Simulation summary

Crystal & Case & Theory & Remark & Segregation energy from a substitutional site in bulk NiAl (negative if bound) [eV] \\
\hline
Σ5 (310)[001] symmetric tilt coincidence-site-lattice boundary in CsCl-type NiAl with Zr occupying the Ni site & substituted for the most compressed Ni atom, one solute atom per 0.78 nm² of grain boundary & r²SCAN & not checked against measurements & -1.16 \\